With HSE, we obtain for ZrScPd16 in C2/m, #12 a density of states within about 0.4 eV of the Fermi level of 0.651 states/eV per atom.
With PET-OMat-S (machine-learned potential), we obtain for Ta2MoCrN4 in P-6m2 an elastic constant C44 of 199.6 GPa, a Poisson's ratio (Hill average) of 0.245, a longitudinal speed of sound in a polycrystal of 6.819 km/s, a transverse speed of sound in a polycrystal of 3.961 km/s and an elastic Debye temperature of 606.7 K.